DFT results

| formula | symmetry | system | method | remark | result |
|---|---|---|---|---|---|
| dimer-reconstructed Si(100)-(2×1) surface with each dimer atom capped by one Cl | - | etch step (*Si)2(*SiCl)Si• + CH3Cl(g) → (*Si)2(*SiCl)SiCl + CH3(g) (the dangling bond taking Cl from CH3Cl), 1.18 nm² cell | rev-vdW-DF2//r²SCAN+rVV10 | not checked against measurements | initial-state adsorption energy E_ads (negative values indicate binding) -0.28 eV; net reaction energy including product desorption, relative to the separated reactants -0.32 eV; reaction energy from the separated reactants to the adsorbed products, before desorption -0.43 eV; desorption energy of the product molecule 0.11 eV |
| gaseous GeMe(SiH3) | - | name: methyl(silyl)germanium | binary-encounter-Bethe (BEB) theory on Hartree-Fock orbitals with an ωB97M-V threshold | not checked against measurements | rate coefficient for ionization by electron impact (Maxwell–Boltzmann distribution, k_BT_e = 2 eV) 7.6e-16 m³/s; rate coefficient for ionization by electron impact (Maxwell–Boltzmann distribution, k_BT_e = 3 eV) 4.6e-15 m³/s; rate coefficient for ionization by electron impact (Maxwell–Boltzmann distribution, k_BT_e = 5 eV) 2.3e-14 m³/s; rate coefficient for ionization by electron impact (Maxwell–Boltzmann distribution, k_BT_e = 10 eV) 1e-13 m³/s |
| ScAl7N8 | Cm | substitutional Zn impurity at the Al site, an ordered alloy, on the 2a site with 4 N neighbours at a mean 1.91 Å | r²SCAN with HSE06 band edges + a polaron self-interaction correction | the host's gap may be too narrow; this method missed its lab check | (-/0) acceptor level above the valence band 1.32 eV; (-/0) acceptor level below the conduction band 4.03 eV |
| MoO/Mo(111) adsorption system | - | - | RPBE//rev-vdW-DF2 | the same calculation in rev-vdW-DF2 missed its lab check | reaction energy of formation from solid molybdenum, gaseous H2O and gaseous H2 -1.12 eV |
| NH3 adsorbate on hexagonal La2O3(0001) bearing 10.0 OH per nm² from hydroxylation | - | coverage 0.83 per nm², intact | rev-vdW-DF2//r²SCAN+rVV10 | not checked against measurements; one of several forms of this termination; the surface is metastable, as it has a lower form; a bond of the surface opens | ΔE_ads (negative means binding) -0.59 eV |
| bare (111)-oriented copper surface | - | N atom (bonded to H and 2 C) of intact adsorbed imidazole, coverage 1.14 per nm² | RPBE ΔSCF on r²SCAN+rVV10 geometries | its lab check passed, but had no case like this; the hole is probably overscreened in this small cell; a charge-transfer final state, so the main line may lie higher | Fermi-referenced N 1s XPS binding energy calibrated to a single measured peak 401.62 eV |
| CCHCHCHC(C)O* + O* → CCHCHCC(C)O* + OH* step on the (211) surface of Ir | - | - | RPBE//rev-vdW-DF2 | not checked against measurements | reaction energy for separately adsorbed reactants and products 0.02 eV |
| MgO | Fm-3m | interstitial H, charge -1, no free-carrier scattering, 1e20 defects/cm³ | r²SCAN + T-matrix and Boltzmann transport | this method missed its lab check on dopants that give free carriers; the defect's scattering is probably a little low | κph at 300 K for a 20 nm phonon-boundary scattering length 16.0 W/m·K; κph at 300 K for a 100 nm phonon-boundary scattering length 24.5 W/m·K; κph at 300 K for a 1000 nm phonon-boundary scattering length 32.6 W/m·K |
| monoclinic HfO2 | P2_1/c | substitutional Au impurity at the Hf site, net spin 1 μB at charge 0 and 0 μB at charge -1 | r²SCAN + one-dimensional multiphonon theory with HSE06 coupling | one charge is never the lowest (negative U); the host also self-traps holes; from an extrapolated curve; such values missed their lab check badly, and real capture can be far faster | direct multiphonon-emission cross section for valence-band hole capture at 300 K, q = -1 8.7e-16 cm² |
| the reaction CH3Cl* → CH3* + Cl* on Si-terminated tetragonal MoSi2(112) | - | - | rev-vdW-DF2 | not checked against measurements | reaction energy for separately adsorbed reactants and products -2.36 eV |
| I/Al(110) with 1.1 I atoms nm⁻² adsorbed on the originally clean surface | - | 0.90 nm² cell | r²SCAN+rVV10 | - | number of broken back bonds per cell 0.0 |
| amorphous In-Ga-Zn-O (In:Ga:Zn = 1:3:2) | - | Ga atom (bonded to 4 O; 3.92 Å from the defect) at interstitial H (charge -1; as H on metal; nearest metals Zn at 1.9 Å, In at 1.9 Å, Ga at 2.6 Å, In at 2.8 Å and Zn at 2.8 Å) | r2SCAN | not checked against measurements; a learned potential made the glass; usually not the lowest form at this charge; includes a lasting rearrangement of the glass; without the cell's charged background, about 0.2 eV higher per unit of positive charge; with the core hole its sign may differ | initial-state ΔBE(Ga 1s) vs. the Ga mean in the defect-free film -0.28 eV; Ga 1s binding energy shift in the initial-state approximation, relative to the same atom without the defect -0.03 eV |
| t-Hf0.5Zr0.5O2 (110) slab in vacuum (P42/nmc, 12 cation layers) | - | indexed on a 3.6 × 3.6 × 5.2 Å cell, Hf and Zr in alternate planes, bare | r²SCAN+rVV10 | not checked against measurements; it may have no barrier to the lower form; only metastable | interplanar spacing of cation planes 1 and 2, indexed from the surface with the higher vacuum energy level 2.708 Å; interplanar spacing of cation planes 2 and 3, indexed from the surface with the higher vacuum energy level 2.573 Å; interplanar spacing of cation planes 3 and 4, indexed from the surface with the higher vacuum energy level 2.557 Å; interplanar spacing of cation planes 4 and 5, indexed from the surface with the higher vacuum energy level 2.547 Å; interplanar spacing of cation planes 5 and 6, indexed from the surface with the higher vacuum energy level 2.538 Å; interplanar spacing of cation planes 6 and 7, indexed from the surface with the higher vacuum energy level 2.534 Å |
| second transition state in the aqueous cleavage of the Si-Si bond of Si(OSiH3)(SiH3)(OH)-SiH3 (a cluster model of silicon with oxygen) by water | - | 3 further explicit waters, in pure water, associative path; at this point: Si-Si breaks | ωB97M-V/SMD//B3LYP-D4 | - | WBI(Si–Si_leaving) 0.38; intrinsic atomic orbital partial charge on the central silicon atom 1.38 e; IAO charge on the leaving Si -0.15 e |
| α-quartz SiO2 | - | Si self-interstitial, net spin 0 μB at charge +4 and 1 μB at charge +3, in a metastable form at charge +4 | r2SCAN | a lower electronic state was found; one charge is never the lowest (negative U); an unsure charge correction; such values missed their lab check | Franck–Condon shift dFC in charge state +4, from the geometry of charge state +3 2.80 eV; Franck–Condon shift dFC in charge state +3, from the geometry of charge state +4 2.51 eV |
| Co(0001) whose terrace holds 4.8 I atoms per nm² | - | etch step *CoI + *I → CoI2(g) (the Co is an adatom, and takes I from the terrace), 0.84 nm² cell | rev-vdW-DF2//r²SCAN+rVV10 | not checked against measurements; other bonds change too; the open-shell product is less sure | desorption energy of the product molecule 3.23 eV; desorption energy of the gaseous product from its lowest adsorbed form found 3.28 eV |